{"compound": "zinc-blende GaP", "space_group": "F-43m", "system": "Mo on Ga's site, net spin 1 μB at charge 0 and 0 μB at charge -1", "method": "HISS", "remark": "this method missed its lab check", "acceptor level (−/0) above Ev [eV]": 1.74, "acceptor level (−/0) below Ec [eV]": 0.80}
{"compound": "unpassivated GaAs(110) surface", "system": "etch step *GaF + HF(g) → *GaF-F + H (on 1 As) (HF splitting its H-F bond; once the site has reacted with 1 HF), in-plane cell area of 1.35 nm²", "method": "HSE06-D3(BJ)//r2SCAN+rVV10", "remark": "not checked against measurements", "reactant adsorption energy (negative if bound) [eV]": -0.84}
{"compound": "the reaction N2* → 2 N* on Rh(100)", "method": "harmonic transition-state theory on r2SCAN+rVV10//rev-vdW-DF2", "remark": "the same calculation in rev-vdW-DF2 missed its lab check on barriers", "log10(k1/s⁻¹), forward step, T = 200 °C": -2.2, "log10(k1/s⁻¹), forward step, T = 300 °C": 0.5, "log10(k1/s⁻¹), forward step, T = 400 °C": 2.4, "common logarithm of the rate constant of the back reaction in s⁻¹ per site, at 300 °C and unit coverages": -4.5, "log10 γ at 300 °C, γ = reaction probability per gas-surface collision": -8.2}
{"compound": "clean (0001) surface of ruthenium", "system": "band of the C-H stretch of CH3 bonded to Ru and Si (the lower in wavenumber of 2 such; 2 modes per cell) at the reacting site before the step SiMe3* → SiMe2* + Me* (earlier: SiMe3(NMe2) dissociates at its bond to NMe2), simulation cell of 1.0 nm²", "method": "rev-vdW-DF2", "remark": "not checked against measurements", "out-of-plane IR intensity per cell [km/mol]": 0.3}
{"compound": "hydroxylated m-HfO2(-111) surface with terminal OH, bridging OH and H2O coverages of 2.3, 2.3 and 2.3 nm⁻²", "system": "surface O atom (bonded to H and Hf, and to Si of the adsorbate; accepting an H bond from O, donating an H bond to Cl; 0.1 Å above the adsorbate-free surface's top heavy atom) beside reacted Si2Cl6 (split into Cl4Si2 (on O) and 2 × Cl (on Hf)), coverage 0.76 × 10¹⁴ cm⁻²", "method": "PBEsol ΔSCF on r2SCAN+rVV10 geometries", "remark": "its lab check passed, but had no case like this; other products may be lower", "EB(O 1s) (adsorbate-free surface E_vac = 0, calibrated to one experimental line) [eV]": 537.29, "O 1s CLS relative to the substrate component [eV]": 2.40}
{"compound": "H_i near the SiO2/GaN(1-100) interface", "system": "depth of 2.9 Å in amorphous SiO2 from interface 2, 1 O neighbor(s) in charge state +1, 2 Ga neighbor(s) in charge state -1", "method": "r²SCAN", "remark": "one site in one model; shallow levels aren't counted; its depth differs with its charge", "thermodynamically stable charge state for all Fermi levels in the GaN gap [e]": 1}
{"compound": "GeAsSe", "space_group": "Pnna", "system": "Bi dopant on a Se site, at the chemical-potential limit giving the lowest formation energy, Δμ(Bi) = -0.35 eV, Δμ(Se) = -0.5 eV (elemental references)", "method": "r2SCAN+rVV10 with HSE06 band edges", "remark": "not converged with the cell's size; not checked against measurements", "ΔEf(q = +3) with the Fermi energy at the VBM [eV]": 0.84, "ΔEf(q = +1) with the Fermi energy at the VBM [eV]": 0.71, "ΔEf(q = 0) with the Fermi energy at the VBM [eV]": 1.42, "ΔEf(q = -1) with the Fermi energy at the VBM [eV]": 2.88, "formation energy with the Fermi level at midgap [eV]": 1.42}
{"compound": "theta-Al2O3", "space_group": "C2/m", "system": "Al vacancy defect, Al site type: 4 × O at mean 1.77 Å, spin polarization 3 μB at q = +2 and 2 μB at q = +1", "method": "HISS", "remark": "the same atoms are lower as another defect; the spin is unsure; this method missed its lab check", "double donor level (+/2+) above Ev [eV]": 0.54, "double donor level (+/2+) below Ec [eV]": 7.30}